Calculated properties

Compound & Space group & Method & Theoretical electronic band gap [eV] \\
\hline
rhombohedral Ac3Li3P4 & R-3m, rhombohedral & HSE06 hybrid DFT & 0.77 \\
BiMn3F12 & R-3 & DFT (PBE) & 1.02 \\
monoclinic VCrLiO4 & P2/m, monoclinic & r2SCAN+U & 1.11 \\
trigonal AcYCl6 & P-3, trigonal & HSE06 hybrid DFT & 5.72 \\
monoclinic TaFr2OF5 & P2_1/m, monoclinic & HSE06 hybrid DFT & 6.73 \\
trigonal PbCa2S3 & P-3m1, trigonal & HSE06 hybrid DFT & 2.81 \\
tetragonal TaTiSr2O6 & I4/m, tetragonal & r2SCAN meta-GGA & 0.00 \\
rhombohedral YGeTe3 & R-3, rhombohedral & HSE06 hybrid DFT & 1.37 \\
tetragonal Li3BN2 & I-42d, tetragonal & HSE06 hybrid DFT & 4.56 \\
monoclinic LaCN2Br & P2_1/m, monoclinic & HSE06 hybrid DFT & 4.54 \\
monoclinic PdI2Br2 & P2/c, monoclinic & rev-vdW-DF2 & 0.00 \\
monoclinic CoO2H & P2_1/c, monoclinic & r2SCAN+rVV10 & 1.25 \\